At the LAK on r2SCAN geometries level, an In atom (bonded to 6 O; 3.52 Å from the defect) at interstitial H (charge -1; as H on metal; nearest metals Zn at 1.7 Å, Zn at 1.7 Å, Ga at 2.2 Å, In at 2.8 Å and In at 3.0 Å) in amorphous InGaZnO4 (remark: such values missed their lab check, which had only other elements; a learned potential made the glass; usually not the lowest form at this charge; the sign means little, as η is near 1) shows a quadrupole coupling C_Q of ¹¹⁵In of -107 MHz.